| crystal | symmetry | case | functional | remark | result | expt. |
|---|---|---|---|---|---|---|
| Hg2Zn2S3Te(11-20) slab | No. 156 | film thickness 4.0 Å | DFT (PBEsol) | - | theoretical band-gap energy 2.0 eV | - |
| Mg3Sc2Au2Zn | No. 115 | Ga-for-Zn substitution (Ga_Zn), 1 out of 4 | rVV10 | - | electronic DOS in a window of about ±0.4 eV centered on the Fermi energy 0.502 states/eV per atom | - |
| Pd2Au6Al | C2/m | - | PET-OMat-S (machine-learned potential) | - | polycrystalline shear modulus in the Voigt-Reuss-Hill approximation 20.06 GPa; VRH Young's modulus 57.36 GPa; Poisson's ratio (Voigt–Reuss–Hill average) 0.430; aggregate compressional wave velocity VP 3.245 km/s; S-wave velocity of the polycrystalline material 1.139 km/s; Debye temperature from elastic constants 150.0 K | - |
| wurtsalt ZnZrN2(11-20) slab | No. 156 | film thickness 9.8 Å | SCAN+rVV10 | - | EA 2.0 eV | - |
| MgAg2SiTe2S2 | No. 5 | - | optB88-vdW | doubtful | directional harmonic mean hole mass ⟨1/mh*⟩⁻¹ 1.029 mₑ | - |
| bridgmanite (MgSiO3) | No. 62 | Te-for-Mg substitution (Te_Mg), 1 out of 8 | vdW-DF-cx | doubtful: it includes the strain energy of another functional's geometry | substitution energy E_sub 9.9 eV | - |
| LaAu2In | P63/mmc | - | DFT (PBEsol) | - | bulk elastic modulus 93 GPa | - |
| TaMoNiAl(1 1 0) slab | No. 216 | film thickness 4.3 Å | DFT (r2SCAN) | - | theoretical band-gap energy 0.0 eV | - |
| Sc2Se(1 0 0) slab | No. 62 | film thickness 3.6 Å | DFT (r2SCAN) | - | work function φ 3.5 eV | - |
| β-Sr2SiO4 | P21/c | Ba substituting for Sr (8-fold site), 1 in 8 | DFT (r2SCAN) | - | cell parameter a 5.709 Å; b 7.142 Å; lattice parameter c 11.17 Å; ⟨dNN⟩ (dopant site, 8-fold coordination) 2.730 Å; volume change per atom 2.400 % | - |
| Fe4CoAl5 | No. 123 | - | DFT (r2SCAN) | doubtful | cell parameter a 2.856 Å; lattice parameter c 14.23 Å | - |
| Na3AuO2 | P42/mnm | (100) surface, 9.7 Å film | DFT (r2SCAN) | - | ionization potential 3.6 eV | - |
| Cs2NaErCl6 | No. 225 | La-for-Er substitution (La_Er), 1 out of 4 | SOGGA | doubtful: the cells may be in different spin or electronic states, so their differences needn't come from the stated change | substitution energy E_sub -1.0 eV | - |
| RbMg4Sb3 | No. 123 | neutral Sb vacancy (V_Sb) (4-fold site), 32-site supercell | hybrid DFT (HSE06) | - | theoretical energy gap between occupied and unoccupied states 0.000 eV; largest atomic spin magnetic moment 0.080 μ_B | - |
| Na4Ag2PSb | Amm2 | neutral Sb vacancy, 32-atom cell | DFT (PBEsol) | - | theoretical widest band gap in the vicinity of the Fermi level 0.504 eV; theoretical energy gap between occupied and unoccupied states 0.000 eV | - |
| SrPtAuSn2(1 0 0) slab | No. 129 | film thickness 4.7 Å | DFT (PBEsol) | - | theoretical band-gap energy 0.0 eV | - |
| 4H-SiC | No. 186 | S-for-C substitution (S_C) (site 1 of 2), 1 out of 16 | evGW@r²SCAN | - | theoretical widest band gap in the vicinity of the Fermi level 1.158 eV; theoretical energy gap between occupied and unoccupied states 1.158 eV | undoped SiC (4H, P63mc): band gap 3.26 eV (300 K) |
| KH2CoPO5 | Pmn21 | Ge substituting for P, 1 in 4 | hybrid DFT (HSE06) | doubtful: the run may have ended in a false, metastable or unconverged electronic or spin state | theoretical widest band gap in the vicinity of the Fermi level 2.503 eV; theoretical energy gap between occupied and unoccupied states 0.108 eV; largest atomic spin magnetic moment 2.942 μ_B | - |
| K3Ta2PbO9 | No. 164 | Y-for-K substitution (Y_K) (site 1 of 2), 1 out of 6 | DFT (r2SCAN) | - | substitution energy E_sub -7.6 eV | - |
| NiWO4(0 1 0) slab | No. 14 | film thickness 9.3 Å | hybrid DFT (HSE06) | - | largest atomic spin magnetic moment 1.730 μ_B | - |
| TiRh4Al5(1 1 0) slab | No. 123 | film thickness 8.3 Å | HISS | doubtful: it includes the strain energy of another functional's geometry | surface energy 2.2 J m⁻² | - |
| Ti2AlC MAX phase | - | Sn-for-Al substitution (Sn_Al), Sn doping level: 25% | optB88-vdW | - | electronic DOS in a window of about ±0.4 eV centered on the Fermi energy 0.416 states/eV per atom | - |
| Hf2NbSb | No. 123 | - | DFT (PBEsol) | - | bulk elastic modulus 137 GPa | - |
| Pb7Se4Te3 | No. 8 | neutral Se-on-Pb antisite defect (Se_Pb) (site 2 of 7), 42-site supercell | DFT (r2SCAN) | - | theoretical widest band gap in the vicinity of the Fermi level 0.268 eV; theoretical energy gap between occupied and unoccupied states 0.268 eV | - |
| Sc4Pt3Ag | No. 166 | Ta-for-Sc substitution (Ta_Sc) (8-fold site), 1 out of 16 | DFT (PBEsol) | - | substitution energy E_sub 1.8 eV | - |
| NbSiSb(1 0 1) slab | No. 129 | film thickness 6.6 Å | DFT (r2SCAN) | - | average nearest-neighbour interatomic distance 2.669 Å; slab thickness between the outermost nuclei 5.866 Å; shortest interatomic distance 2.473 Å | - |
| SiBiTe3 | - | Ge substituting for Bi in a sheet, 1 in 6 | DFT (r2SCAN) | doubtful | total magnetic moment per cell 0.500 μ_B; largest atomic spin magnetic moment 0.055 μ_B | - |
| Pd4AgO8(1 1 0) slab | No. 12 | film thickness 5.2 Å | HSE12s | - | electronic DOS in a window of about ±0.2 eV centered on the Fermi energy 0.416 states/eV per atom | - |
| GdPd2GaSi2 | No. 65 | - | DFT (r2SCAN) | - | ΔEf -0.7 eV atom⁻¹ | - |
| Mn3Pt | Pm-3m | - | DFT (r2SCAN) | - | magnetic moment 2.4 Bohr magnetons per atom | - |
| Y6CoBr10 | P-1 | (010) surface, 8.0 Å film | DFT (r2SCAN) | - | ionization potential 4.1 eV | - |
| Hg3ZrSe2Cl6 | P21/c | Ga substituting for Hg (site 1 of 2), 1 in 6 | rMS-RPBEl | - | total magnetic moment per cell 1.002 μ_B; largest atomic spin magnetic moment 0.262 μ_B | - |